DFT results

| compound | space group | case | functional | computed energy band gap [eV] |
|---|---|---|---|---|
| Cd2AsI | P-6m2 | at 1 GPa | GGA-PBE | 0.0 |
| ordered Zr₀.₇₅Ti₀.₂₅O₂ | P4̄m2, No. 115 | at 7.5 GPa | revPBE | 2.3 |
| PbMgSeTe | R3m, No. 160 | - | GGA-PBE | 0.4 |
| hafnium tungsten nitride HfWN | Cm, No. 8 | - | AM05 | 0.0 |